First-principles data

BEEF-vdW predicts that ScCr₆Ge₆ (P6/mmm) has a density of states N(E) averaged over approximately EF ± 0.4 eV of 0.796 states/eV per atom.
HSE06 gives a Mg-on-Cd substitution (site 5 of 5) in Cd₅Zn₂Se₃Te₄ (P1) (on 1 of 10 sublattice sites) a calculated largest eigenvalue gap in the neighborhood of the Fermi level of 1.546 eV and a calculated highest occupied to lowest unoccupied eigenvalue gap of 1.546 eV.
r²SCAN predicts that a Pb-on-Ta substitution in tantalum arsenide (I4₁md) (on 1 of 18 sublattice sites) has a substitution energy of 4.8 eV.
PET-OMat-S (machine-learned potential) predicts that Ta₁₂IrRh₃ (Fm3̄) has a compression modulus of 213 GPa.
PBEsol gives a neutral As monovacancy (next to 4 Ga) in InGa₃N₂As₂ (Pm) (32-atom simulation cell) a density of states N(E) averaged over approximately EF ± 0.4 eV of 0.098 states/eV per atom.
LDA predicts that a (100)-oriented surface of ScNiP (Pnma) (thickness t = 9.4 Å) has a density of states N(E) averaged over approximately EF ± 0.2 eV of 0.602 states/eV per atom.
HSE06 gives the (001) surface of VAlF5 (Immm) (11.3 Å film) a calculated Eg of 3.4 eV.
HISS gives a sheet of Ca2CdI6 (C2/m) (2 layers) a CBM depth below vacuum of 3.5 eV.
TASK gives a Cu-on-Ge substitution in γ-magnesium orthogermanate (25% Cu doping) a total spin moment ms of the cell of 3 Bohr magnetons and a largest atomic spin magnetic moment of 1.109 Bohr magnetons.
PBEsol gives La₂RuFeSi₄ (Amm2) a density of states N(E) averaged over approximately EF ± 0.4 eV of 0.586 states/eV per atom.
PBEsol gives a (100)-oriented surface of zhangpeishanite (BaFCl) (thickness t = 6.5 Å) a valence band maximum below the vacuum level of 5.8 eV.
AM05 predicts that a neutral Sn vacancy (4-fold site) in Ca2Rh4Sn3Sb (P-4m2) (30-atom cell, from the pure elements) (remark: doubtful: it includes the strain energy of another functional's geometry) has a defect formation energy of 2.0 eV.
N12 gives a (010)-oriented surface of Co₆Ga₅Al (Cmmm) (thickness t = 6.0 Å) a vacuum work function of 4.5 eV.
HSEsol gives a (110)-oriented surface of CaYPt₂ (Fm3̄m) (thickness t = 4.9 Å) (remark: doubtful: it includes the strain energy of another functional's geometry) a surface energy σ of 0.9 J/m².
PBEsol gives the (001) surface of Ba2NiN2 (I4/mmm) (18.9 Å film) a surface energy σ of 0.5 J/m².
LDA predicts that a sheet of TiVSnS6 (R3) (1 layer) (remark: doubtful) has a vacuum work function of 6.1 eV.